Relaxed structures from a DFT study of these cases:
- tricarbonyl(trimethylenemethane)ruthenium adsorbed on a full inhibitor layer of butanethiol (bound by BuSH → C4H9S* + ½ H2; 5.0 per nm²) on Mo(110), with half a layer of O in threefold hollows (2×1)
- the reaction Ru(tmm)(CO)3 → Ru(tmm)(CO)2* + CO* (Ru(tmm)(CO)3 = tricarbonyl(trimethylenemethane)ruthenium) at a full inhibitor layer of butanethiol (bound by BuSH → C4H9S* + ½ H2; 5.0 per nm²) on Mo(110), with half a layer of O in threefold hollows (2×1)
- the reaction [C4H9S]* + Ru(tmm)(CO)3 → [C4H9S]Ru(tmm)(CO)2* + CO (Ru(tmm)(CO)3 = tricarbonyl(trimethylenemethane)ruthenium) at a full inhibitor layer of butanethiol (bound by BuSH → C4H9S* + ½ H2; 5.0 per nm²) on Mo(110), with half a layer of O in threefold hollows (2×1)
- the reaction Ru(tmm)(CO)3 → RuC6H6O2* + CO* (Ru(tmm)(CO)3 = tricarbonyl(trimethylenemethane)ruthenium) at a full inhibitor layer of butanethiol (bound by BuSH → C4H9S* + ½ H2; 5.0 per nm²) on Mo(110), with half a layer of O in threefold hollows (2×1)
- tricarbonyl(trimethylenemethane)ruthenium adsorbed on a full inhibitor layer of butanethiol (bound by BuSH → C4H9S* + ½ H2; 5.0 per nm²), less one molecule per cell, on Mo(110), with half a layer of O in threefold hollows (2×1)
- the reaction Ru(tmm)(CO)3 → RuC6H6O2* + CO* (Ru(tmm)(CO)3 = tricarbonyl(trimethylenemethane)ruthenium) at a full inhibitor layer of butanethiol (bound by BuSH → C4H9S* + ½ H2; 5.0 per nm²), less one molecule per cell, on Mo(110), with half a layer of O in threefold hollows (2×1)
- the reaction [C4H9S]* + Ru(tmm)(CO)3 → [C4H9S]Ru(tmm)(CO)2* + CO (Ru(tmm)(CO)3 = tricarbonyl(trimethylenemethane)ruthenium) at a full inhibitor layer of butanethiol (bound by BuSH → C4H9S* + ½ H2; 5.0 per nm²), less one molecule per cell, on Mo(110), with half a layer of O in threefold hollows (2×1)

They can include metastable forms and reference structures, such as a clean host or a free molecule. Learned potentials proposed many of the starting structures, and made any amorphous part.

A slab (C43H87Mo104O16RuS9), relaxed in r2SCAN+rVV10 with the first 52 atoms held:
260
Lattice="13.7045 0 0 -5.4097 13.2607 0 0 0 32.5" pbc="T T F"
Mo 2.164 0.51 6
Mo 9.016 0.51 6
Mo -0.361 1.53 6
Mo 6.492 1.53 6
Mo 3.967 2.55 6
Mo 10.819 2.55 6
Mo 1.443 3.57 6
Mo 8.295 3.57 6
Mo -1.082 4.59 6
Mo 5.77 4.59 6
Mo 3.246 5.61 6
Mo 10.098 5.61 6
Mo 0.721 6.63 6
Mo 7.573 6.63 6
Mo -1.803 7.65 6
Mo 5.049 7.65 6
Mo 2.525 8.671 6
Mo 9.377 8.671 6
Mo 0 9.691 6
Mo 6.852 9.691 6
Mo -2.525 10.711 6
Mo 4.328 10.711 6
Mo 1.803 11.731 6
Mo 8.655 11.731 6
Mo -0.721 12.751 6
Mo 6.131 12.751 6
Mo 0 0 8.223
Mo 6.852 0 8.223
Mo 4.328 1.02 8.223
Mo 11.18 1.02 8.223
Mo 1.803 2.04 8.223
Mo 8.655 2.04 8.223
Mo -0.721 3.06 8.223
Mo 6.131 3.06 8.223
Mo 3.606 4.08 8.223
Mo 10.459 4.08 8.223
Mo 1.082 5.1 8.223
Mo 7.934 5.1 8.223
Mo -1.443 6.12 8.223
Mo 5.41 6.12 8.223
Mo 2.885 7.14 8.223
Mo 9.737 7.14 8.223
Mo 0.361 8.161 8.223
Mo 7.213 8.161 8.223
Mo -2.164 9.181 8.223
Mo 4.688 9.181 8.223
Mo 2.164 10.201 8.223
Mo 9.016 10.201 8.223
Mo -0.361 11.221 8.223
Mo 6.492 11.221 8.223
Mo -2.885 12.241 8.223
Mo 3.967 12.241 8.223
Mo 2.192 0.504 10.421
Mo -0.351 1.533 10.415
Mo 1.467 3.549 10.438
Mo 8.32 3.565 10.421
Mo 5.776 4.58 10.404
Mo 3.272 5.612 10.416
Mo 0.728 6.623 10.429
Mo 5.078 7.645 10.418
Mo 6.879 9.69 10.437
Mo 4.34 10.702 10.429
Mo 8.685 11.729 10.434
Mo 9.029 0.507 10.47
Mo 6.504 1.538 10.453
Mo 3.986 2.554 10.462
Mo 10.827 2.557 10.462
Mo -1.058 4.59 10.489
Mo 10.14 5.627 10.484
Mo 7.58 6.616 10.46
Mo -1.801 7.638 10.456
Mo 2.563 8.669 10.48
Mo 9.384 8.675 10.454
Mo 0.024 9.691 10.484
Mo -2.529 10.722 10.452
Mo 1.8 11.717 10.452
Mo -0.713 12.756 10.459
Mo 6.167 12.761 10.487
Mo 1.788 2.067 12.613
Mo 6.272 3.052 12.648
Mo 3.704 4.083 12.632
Mo 7.89 5.108 12.607
Mo 9.774 7.103 12.64
Mo 2.895 7.199 12.63
Mo 0.412 8.256 12.605
Mo 6.506 11.265 12.647
Mo 4.002 12.319 12.6
Mo 0.158 0.047 12.656
Mo 11.337 1.075 12.705
Mo 8.726 2.058 12.705
Mo -0.712 3.154 12.674
Mo 1.271 5.157 12.667
Mo 5.385 6.119 12.668
Mo 7.272 8.189 12.729
Mo -2.184 9.141 12.72
Mo 4.865 9.218 12.674
Mo 8.98 10.183 12.75
Mo -0.327 11.196 12.665
Mo -2.825 12.241 12.716
Mo 1.446 13.243 12.722
Mo 4.301 1.017 12.753
Mo 10.439 4.084 12.757
Mo -1.227 6.172 12.866
Mo 2.387 10.296 12.869
O 8.487 0.398 13.824
O 5.977 1.477 13.846
O 3.31 2.478 13.824
O 0.963 3.478 13.784
O 9.393 5.49 13.838
O 7.004 6.506 13.802
O 4.498 7.544 13.812
O 1.957 8.519 13.837
O -0.575 9.554 13.829
O 8.091 11.682 13.843
O 5.559 12.645 13.793
O -1.639 4.47 13.896
O -3.102 10.618 13.863
S -2.43 7.497 14.443
S 5.162 4.498 14.514
S 1.17 11.609 14.452
S 12.943 1.314 14.577
S 0.525 6.231 14.735
S 4.092 10.318 14.74
S 9.871 2.725 14.751
S 8.413 8.858 14.768
S -1.697 12.937 14.761
H 7.946 4.097 15.217
H 6.864 10.537 15.619
H 3.025 4.37 15.653
H -3.929 12.935 15.672
H 2.215 1.292 15.77
C 8.542 3.412 15.819
C 2.392 0.222 15.923
H 11.242 0.17 15.857
H 0.548 4.093 15.857
H 4.238 8.228 15.894
H 2.584 8.813 15.897
C 4.057 4.469 15.997
C 7.325 9.636 16.026
C 12.254 0.499 16.09
H 7.908 2.564 16.096
H -0.994 4.902 16.064
C 0.087 5.056 16.085
C 3.619 9.114 16.06
H 7.023 5.846 16.217
H 6.541 8.904 16.24
C -2.481 7.59 16.269
C 0.928 11.626 16.264
H 7.467 12.875 16.255
H 6.386 0.497 16.385
H 4.229 2.384 16.386
H -0.614 8.639 16.422
H -2.02 9.686 16.362
H -0.147 11.538 16.419
H 4.197 5.449 16.461
H 10.166 7.688 16.522
H 2.552 13.005 16.55
H -2.11 6.625 16.625
H 1.424 10.727 16.633
H 9.823 4.88 16.713
C -1.643 8.747 16.785
C 1.5 12.908 16.842
C 4.468 3.32 16.9
H 11.721 2.369 16.98
H 5.555 3.332 17.024
C 9.105 4.119 17.04
H 8.157 6.803 17.145
H 8.842 10.762 17.06
C 12.296 1.476 17.25
C 7.398 6.019 17.229
C 8.154 9.932 17.269
C -2.552 13.16 17.334
H -0.381 1.809 17.425
C 0.573 5.645 17.399
H 1.668 5.718 17.39
C 3.848 9.711 17.436
H -2.374 12.08 17.409
H 3.825 0.383 17.519
H 0.208 6.674 17.505
H 8.786 9.065 17.499
H 4.844 10.154 17.492
H 3.149 10.532 17.622
H 9.654 3.397 17.656
H 6.577 6.416 17.833
C 7.988 4.766 17.864
H 7.204 4.02 18.027
H 2.713 3.454 18.144
H -4.499 13.067 18.239
H 10.72 0.472 18.318
H 1.664 1.386 18.332
C 3.799 3.379 18.273
C -1.671 8.778 18.312
H 6.663 11.106 18.291
C 1.867 0.314 18.414
H 4.489 7.904 18.405
H 2.749 8.116 18.383
C 1.368 12.959 18.361
C 11.725 0.86 18.525
H 0.501 3.805 18.516
C 3.696 8.652 18.526
C 7.292 10.231 18.489
H 8.306 1.217 18.642
H 6.663 1.85 18.562
H -0.971 4.745 18.591
C 0.122 4.83 18.605
H -2.684 9.035 18.646
H 6.611 9.389 18.648
H 0.355 9.481 18.622
H -0.848 10.769 18.584
H 0.32 12.806 18.644
H 4.073 5.499 18.717
H -1.472 7.77 18.695
H 3.981 2.429 18.788
H 1.925 12.126 18.806
H 6.921 13.255 18.815
C 7.27 1.02 18.934
H 8.37 5.012 18.858
C -0.665 9.746 18.917
C 4.294 4.522 19.153
H 10.162 6.7 19.242
H 5.376 4.462 19.297
H 11.034 2.703 19.433
H 10.626 4.966 19.631
H 8.785 11.309 19.64
C 11.67 1.849 19.683
C 8.113 10.456 19.749
C -3.026 13.256 19.811
H 12.666 2.236 19.915
C 0.583 5.447 19.917
H 1.672 5.537 19.941
C 3.75 9.24 19.929
H -2.795 12.191 19.911
H 3.304 0.547 20.021
H 7.221 1.034 20.023
C 10.436 5.969 19.994
H 0.167 6.45 20.044
H 8.726 9.577 19.969
H -0.71 9.736 20.008
H 3.826 4.49 20.138
H 4.681 9.789 20.088
H 2.923 9.937 20.09
O 6.746 7.427 20.529
H 1.655 0.254 20.582
H 11.267 1.387 20.586
H 7.477 10.638 20.619
H 3.688 8.463 20.693
H 0.275 4.851 20.779
C 7.644 6.92 21.027
H -3.282 8.455 20.972
C -2.611 6.405 21.186
O 8.032 3.202 21.529
C 8.422 4.27 21.649
C -3.032 7.677 21.682
Ru 9.145 6.031 21.817
H 11.467 4.377 21.858
C 11.262 5.39 22.18
H -2.664 8.01 22.644
H -2.056 5.671 23.152
C 8.653 6.316 23.645
O 8.399 6.499 24.745

A slab (C43H87Mo104O16RuS9), relaxed in r2SCAN+rVV10 with the first 52 atoms held:
260
Lattice="13.7045 0 0 -5.4097 13.2607 0 0 0 32.5" pbc="T T F"
Mo 2.164 0.51 6
Mo 9.016 0.51 6
Mo -0.361 1.53 6
Mo 6.492 1.53 6
Mo 3.967 2.55 6
Mo 10.819 2.55 6
Mo 1.443 3.57 6
Mo 8.295 3.57 6
Mo -1.082 4.59 6
Mo 5.77 4.59 6
Mo 3.246 5.61 6
Mo 10.098 5.61 6
Mo 0.721 6.63 6
Mo 7.573 6.63 6
Mo -1.803 7.65 6
Mo 5.049 7.65 6
Mo 2.525 8.671 6
Mo 9.377 8.671 6
Mo 0 9.691 6
Mo 6.852 9.691 6
Mo -2.525 10.711 6
Mo 4.328 10.711 6
Mo 1.803 11.731 6
Mo 8.655 11.731 6
Mo -0.721 12.751 6
Mo 6.131 12.751 6
Mo 0 0 8.223
Mo 6.852 0 8.223
Mo 4.328 1.02 8.223
Mo 11.18 1.02 8.223
Mo 1.803 2.04 8.223
Mo 8.655 2.04 8.223
Mo -0.721 3.06 8.223
Mo 6.131 3.06 8.223
Mo 3.606 4.08 8.223
Mo 10.459 4.08 8.223
Mo 1.082 5.1 8.223
Mo 7.934 5.1 8.223
Mo -1.443 6.12 8.223
Mo 5.41 6.12 8.223
Mo 2.885 7.14 8.223
Mo 9.737 7.14 8.223
Mo 0.361 8.161 8.223
Mo 7.213 8.161 8.223
Mo -2.164 9.181 8.223
Mo 4.688 9.181 8.223
Mo 2.164 10.201 8.223
Mo 9.016 10.201 8.223
Mo -0.361 11.221 8.223
Mo 6.492 11.221 8.223
Mo -2.885 12.241 8.223
Mo 3.967 12.241 8.223
Mo 2.194 0.504 10.42
Mo -0.35 1.534 10.411
Mo 1.467 3.55 10.437
Mo 8.317 3.564 10.422
Mo 5.777 4.58 10.405
Mo 3.272 5.612 10.415
Mo 0.728 6.624 10.43
Mo 5.08 7.644 10.422
Mo 6.882 9.688 10.439
Mo 4.34 10.701 10.428
Mo 8.687 11.728 10.434
Mo 9.028 0.507 10.469
Mo 6.503 1.535 10.451
Mo 3.988 2.553 10.463
Mo 10.827 2.558 10.461
Mo -1.057 4.593 10.489
Mo 10.139 5.626 10.482
Mo 7.581 6.616 10.462
Mo -1.801 7.637 10.458
Mo 2.563 8.668 10.481
Mo 9.385 8.675 10.456
Mo 0.024 9.69 10.485
Mo -2.529 10.722 10.453
Mo 1.8 11.715 10.451
Mo -0.714 12.755 10.46
Mo 6.167 12.761 10.484
Mo 0.162 0.049 12.647
Mo 1.79 2.068 12.61
Mo 3.703 4.085 12.627
Mo 7.89 5.107 12.611
Mo 9.774 7.1 12.64
Mo 2.894 7.204 12.632
Mo 0.411 8.258 12.608
Mo 6.509 11.269 12.638
Mo 4.001 12.319 12.598
Mo 11.336 1.079 12.697
Mo 8.724 2.057 12.702
Mo 6.272 3.051 12.655
Mo -0.712 3.159 12.673
Mo 1.271 5.162 12.668
Mo 5.386 6.127 12.667
Mo 7.284 8.189 12.743
Mo -2.186 9.138 12.725
Mo 4.864 9.224 12.672
Mo -0.331 11.195 12.665
Mo -2.824 12.242 12.723
Mo 1.444 13.244 12.722
Mo 4.301 1.016 12.756
Mo 10.441 4.085 12.756
Mo 8.981 10.179 12.757
Mo -1.229 6.173 12.871
Mo 2.381 10.295 12.869
O 8.486 0.397 13.822
O 3.31 2.48 13.82
O 0.967 3.481 13.779
O 9.392 5.487 13.84
O 7.006 6.505 13.807
O 4.503 7.551 13.812
O 1.955 8.519 13.844
O -0.577 9.555 13.832
O 8.097 11.692 13.833
O 5.563 12.648 13.783
O 5.977 1.474 13.85
O -1.638 4.47 13.899
O -3.101 10.617 13.866
S 1.168 11.609 14.449
S 5.168 4.48 14.5
S -2.436 7.498 14.451
S 12.946 1.324 14.56
S 9.885 2.712 14.737
S 0.529 6.227 14.741
S 4.073 10.334 14.727
S 8.388 8.891 14.817
S -1.697 12.941 14.774
H 7.926 4.023 15.239
H 6.712 10.545 15.344
H 3.088 4.15 15.7
H -3.939 12.986 15.67
H 11.228 0.189 15.821
H 2.252 1.318 15.797
C 8.592 3.409 15.844
H 0.544 4.066 15.815
C 2.396 0.242 15.936
H 4.19 8.23 15.862
C 7.198 9.755 15.912
C 4.113 4.351 16.015
H 2.571 8.893 15.968
C 12.242 0.508 16.06
H -0.974 4.9 16.093
C 0.11 5.032 16.079
C 3.628 9.144 16.069
H 8.022 2.553 16.218
H 6.443 9.01 16.178
H 7.449 12.88 16.211
H 6.737 5.526 16.326
C -2.467 7.584 16.28
C 0.962 11.627 16.265
H 6.412 0.501 16.379
H 4.51 2.294 16.395
H -0.594 8.631 16.396
H -2.003 9.677 16.415
H -0.109 11.524 16.443
H 9.85 4.996 16.518
H 4.174 5.341 16.474
H 10.184 7.693 16.547
H 2.58 13.014 16.545
H -2.102 6.613 16.625
H 1.48 10.738 16.628
H 7.967 6.701 16.703
C -1.61 8.727 16.797
C 1.527 12.915 16.836
C 4.661 3.25 16.906
H 8.8 10.836 16.856
H 11.73 2.369 16.981
H 5.744 3.377 17.012
C 9.215 4.223 16.965
C 7.326 5.935 17.149
C 7.867 10.336 17.149
C 12.285 1.46 17.238
H 1.744 5.673 17.329
C -2.571 13.15 17.348
H -0.389 1.771 17.436
C 0.652 5.578 17.389
C 3.967 9.721 17.432
H 4.996 10.095 17.443
H -2.401 12.067 17.405
H 7.207 11.122 17.539
H 3.806 0.363 17.554
H 9.863 3.576 17.568
H 0.274 6.594 17.555
H 3.335 10.59 17.651
H 6.64 6.425 17.845
C 8.156 4.873 17.857
H 8.818 8.566 17.941
H 2.925 3.225 18.186
H 10.669 0.474 18.256
H 1.596 1.354 18.315
C 4.016 3.241 18.293
H 7.507 4.088 18.264
H 4.476 7.834 18.322
C -1.582 8.714 18.324
C 8.123 9.345 18.275
H -4.515 13.009 18.255
C 1.833 0.291 18.42
H 0.7 3.7 18.439
C 1.389 12.961 18.355
C 11.683 0.822 18.487
H 6.744 1.856 18.546
H 2.785 8.264 18.497
C 3.802 8.675 18.532
H 7.188 8.828 18.514
H -0.809 4.567 18.597
C 0.279 4.702 18.579
H 0.385 9.587 18.587
H -0.927 10.763 18.625
H 0.337 12.824 18.63
H 8.362 1.174 18.687
H 8.654 5.319 18.721
H 4.136 5.374 18.745
H -1.282 7.718 18.668
H -2.597 8.871 18.704
H 4.287 2.306 18.794
H 1.929 12.117 18.799
H 6.847 13.187 18.752
C 7.311 1.009 18.94
C -0.643 9.751 18.922
C 4.436 4.414 19.172
H 5.521 4.436 19.298
H -4.09 10.533 19.305
H 11.025 2.648 19.447
H 10.439 6.653 19.397
C 8.664 10.036 19.517
C 11.645 1.776 19.674
H 10.942 4.91 19.683
C 2.351 0.024 19.828
H 12.649 2.137 19.918
C 0.758 5.291 19.898
H 1.84 5.437 19.887
C 4.093 9.234 19.917
H 7.968 10.803 19.87
H 3.237 0.629 20.038
H 7.224 1.025 20.027
H 5.113 9.623 19.973
H -0.648 9.709 20.014
H -2.775 12.237 19.953
C 10.718 5.882 20.105
H 0.295 6.265 20.08
H 3.987 4.342 20.165
H 3.411 10.054 20.158
H 8.824 9.335 20.339
H 1.599 0.257 20.584
H 11.229 1.298 20.563
H 0.513 4.646 20.745
O 6.949 7.155 20.657
H 3.988 8.47 20.69
C 7.865 6.665 21.138
H -3.089 8.303 21.217
C -2.363 6.264 21.334
O 8.41 2.942 21.445
C 8.747 4.021 21.624
H 11.764 4.213 21.893
Ru 9.393 5.796 21.9
C -2.832 7.494 21.89
C 11.521 5.199 22.27
H -2.493 7.784 22.877
H -1.825 5.432 23.265
C 8.852 5.958 23.731
O 8.564 6.066 24.832

A slab (C43H87Mo104O16RuS9), relaxed in r2SCAN+rVV10 with the first 52 atoms held:
260
Lattice="13.7045 0 0 -5.4097 13.2607 0 0 0 32.5" pbc="T T F"
Mo 2.164 0.51 6
Mo 9.016 0.51 6
Mo -0.361 1.53 6
Mo 6.492 1.53 6
Mo 3.967 2.55 6
Mo 10.819 2.55 6
Mo 1.443 3.57 6
Mo 8.295 3.57 6
Mo -1.082 4.59 6
Mo 5.77 4.59 6
Mo 3.246 5.61 6
Mo 10.098 5.61 6
Mo 0.721 6.63 6
Mo 7.573 6.63 6
Mo -1.803 7.65 6
Mo 5.049 7.65 6
Mo 2.525 8.671 6
Mo 9.377 8.671 6
Mo 0 9.691 6
Mo 6.852 9.691 6
Mo -2.525 10.711 6
Mo 4.328 10.711 6
Mo 1.803 11.731 6
Mo 8.655 11.731 6
Mo -0.721 12.751 6
Mo 6.131 12.751 6
Mo 0 0 8.223
Mo 6.852 0 8.223
Mo 4.328 1.02 8.223
Mo 11.18 1.02 8.223
Mo 1.803 2.04 8.223
Mo 8.655 2.04 8.223
Mo -0.721 3.06 8.223
Mo 6.131 3.06 8.223
Mo 3.606 4.08 8.223
Mo 10.459 4.08 8.223
Mo 1.082 5.1 8.223
Mo 7.934 5.1 8.223
Mo -1.443 6.12 8.223
Mo 5.41 6.12 8.223
Mo 2.885 7.14 8.223
Mo 9.737 7.14 8.223
Mo 0.361 8.161 8.223
Mo 7.213 8.161 8.223
Mo -2.164 9.181 8.223
Mo 4.688 9.181 8.223
Mo 2.164 10.201 8.223
Mo 9.016 10.201 8.223
Mo -0.361 11.221 8.223
Mo 6.492 11.221 8.223
Mo -2.885 12.241 8.223
Mo 3.967 12.241 8.223
Mo 2.193 0.494 10.413
Mo -0.365 1.519 10.423
Mo 1.463 3.54 10.419
Mo 8.295 3.563 10.441
Mo 5.765 4.566 10.438
Mo 3.268 5.62 10.406
Mo 0.732 6.623 10.419
Mo 7.584 6.631 10.448
Mo -1.801 7.631 10.448
Mo 5.075 7.655 10.409
Mo 9.383 8.66 10.437
Mo 6.874 9.692 10.425
Mo 4.339 10.713 10.434
Mo 1.819 11.72 10.443
Mo 8.684 11.716 10.411
Mo -0.726 12.746 10.447
Mo 9.046 0.512 10.489
Mo 6.497 1.527 10.496
Mo 3.995 2.549 10.457
Mo 10.833 2.539 10.463
Mo -1.054 4.582 10.487
Mo 10.145 5.616 10.503
Mo 2.567 8.674 10.479
Mo 0.038 9.696 10.473
Mo -2.52 10.702 10.463
Mo 6.165 12.75 10.493
Mo 1.762 2.038 12.604
Mo -0.707 3.18 12.627
Mo 3.583 4.109 12.601
Mo 7.94 5.201 12.59
Mo 2.887 7.223 12.617
Mo 0.401 8.243 12.581
Mo 6.489 11.284 12.642
Mo 3.988 12.338 12.631
Mo -5.238 13.248 12.635
Mo 6.82 0.041 12.673
Mo 4.303 1.031 12.742
Mo 8.764 2.057 12.673
Mo 10.468 4.091 12.727
Mo 1.266 5.176 12.674
Mo 5.391 6.11 12.666
Mo 9.837 7.137 12.704
Mo 7.267 8.179 12.679
Mo -2.179 9.182 12.669
Mo 4.867 9.205 12.686
Mo 8.99 10.191 12.707
Mo -0.257 11.243 12.668
Mo -2.81 12.264 12.715
Mo -1.233 6.179 12.843
Mo 11.379 1.102 12.855
Mo 6.313 3.156 12.932
Mo 2.366 10.317 12.859
O 8.418 0.398 13.807
O 3.273 2.464 13.801
O 0.926 3.468 13.754
O 9.477 5.495 13.837
O 6.971 6.543 13.821
O 4.475 7.538 13.811
O 1.934 8.542 13.82
O -0.576 9.57 13.754
O -3.083 10.625 13.828
O 8.087 11.631 13.835
O 5.933 1.417 13.898
O -1.631 4.473 13.89
O 5.552 12.603 13.853
C 7.401 3.794 14.482
S 4.909 4.611 14.464
S -2.345 7.466 14.525
S 13.171 1.18 14.639
S 10.16 2.382 14.648
S 1.152 11.502 14.644
S 8.519 8.78 14.652
S -1.648 12.95 14.731
S 0.645 6.172 14.805
S 4.105 10.299 14.755
O 7.725 4.189 15.535
H 8.065 1.718 15.636
H 3.806 8.109 15.687
H 6.858 10.197 15.707
H 2.426 1.392 15.823
H 0.548 9.494 15.836
H 1.256 4.123 15.86
H -0.489 4.312 15.888
H -0.747 10.69 15.869
H 6.339 12.946 15.898
C 2.646 0.342 16.039
H 2.433 9.14 16.029
C 3.518 9.103 16.028
C 7.408 9.307 16.02
C 0.325 10.548 16.005
H 8.033 12.491 16.011
H -3.688 13.026 15.992
C 12.752 0.075 16.057
C 9.053 1.875 16.061
C 0.453 4.835 16.061
H 3.707 5.753 16.137
C 4.657 5.211 16.177
H 11.301 5.812 16.216
H 9.79 6.744 16.18
C 10.88 6.819 16.175
H 6.705 8.479 16.151
H 4.145 13.055 16.166
H 5.473 5.918 16.346
H 9.036 2.765 16.685
C 9.451 0.649 16.84
H 3.865 3.364 16.945
H -2.646 8.759 17.085
H 8.894 10.418 17.103
H 5.601 3.559 17.168
C 4.644 4.093 17.2
H -1.185 7.799 17.158
H 7.399 0.301 17.331
C 12.892 0.886 17.33
H 12.228 1.753 17.281
C -2.275 7.741 17.252
C 8.257 9.538 17.262
C 0.8 11.049 17.346
C 3.358 0.133 17.369
H 4.258 0.76 17.406
H 10.402 0.802 17.351
H 0.199 1.298 17.392
H 8.932 8.687 17.387
H 5.167 9.259 17.395
C 4.087 9.398 17.402
H 1.887 10.96 17.417
H 0.569 12.113 17.438
H -1.704 12.355 17.413
C 0.563 5.394 17.47
H 1.389 6.115 17.529
H -0.345 5.944 17.732
H 3.916 10.444 17.686
C 8.354 0.342 17.86
O 11.361 3.893 17.857
O 7.516 5.948 17.994
H 3.596 7.431 18.102
H 1.738 3.782 18.265
H 3.114 12.604 18.275
H 0.012 3.52 18.367
C 3.459 8.465 18.436
H 0.312 9.223 18.367
H -0.94 10.436 18.439
H 6.726 10.513 18.433
C 10.429 3.832 18.531
C 0.787 4.28 18.489
C 7.981 5.044 18.536
H 2.377 8.632 18.456
C 7.444 9.694 18.541
C 0.145 10.298 18.494
H 6.191 12.881 18.509
H -3.845 13.067 18.491
C 12.597 0.072 18.585
C 2.482 0.394 18.587
H 2.169 1.444 18.605
C 4.404 4.65 18.602
H 3.441 5.171 18.621
C -2.665 7.26 18.647
H 7.884 12.492 18.643
H 7.963 2.319 18.66
H 9.947 7.212 18.715
H 6.855 8.784 18.686
H 5.163 5.406 18.826
H -2.316 6.233 18.781
C 8.247 1.3 19.044
H 3.632 2.831 19.486
H 9.182 1.306 19.606
Ru 8.912 3.836 19.643
H -2.389 9.171 19.647
H 8.978 10.786 19.632
H 7.443 1.01 19.722
H 5.378 3.035 19.664
C 4.421 3.564 19.666
H 11.968 1.734 19.826
C -2.11 8.123 19.772
H -1.019 8.072 19.803
C 4.033 8.625 19.838
C 8.318 9.922 19.766
C 0.665 10.752 19.85
C 3.177 0.024 19.89
C 12.689 0.912 19.852
C 0.786 4.792 19.922
H 5.083 8.328 19.872
H 1.738 10.564 19.936
H -2.005 12.216 19.915
H 4.12 0.564 20.005
H -0.021 1.354 19.956
H 8.954 9.055 19.957
H 0.505 11.825 19.987
H 1.549 5.562 20.069
H -0.181 5.24 20.17
H 3.976 9.664 20.174
H 0.978 3.991 20.639
H 3.491 8.011 20.561
H 12.49 0.319 20.747
H 4.269 3.977 20.666
H -2.485 7.797 20.745
H 7.716 10.1 20.66
H 0.166 10.233 20.672
H 2.554 0.252 20.758
C 9.472 5.358 21.038
H 8.855 6.25 20.999
H 10.539 5.537 21.09
C 7.559 3.966 21.438
H 6.893 4.819 21.431
C 9.814 3.055 21.573
H 7.114 3.014 21.707
H 10.882 3.211 21.659
C 8.945 4.176 21.684
H 9.448 2.073 21.853
